{"formula": "Au2CuZn4", "sg": "R-3m", "xc": "BLYP", "remark": "doubtful: it includes the strain energy of another functional's geometry", "formation energy per atom [eV atom⁻¹]": -0.11}
{"formula": "SrCo2Ga5", "sg": "Immm", "case": "(100) surface, 4.0 Å film", "xc": "r2SCAN+rVV10", "work function φ [eV]": 3.36}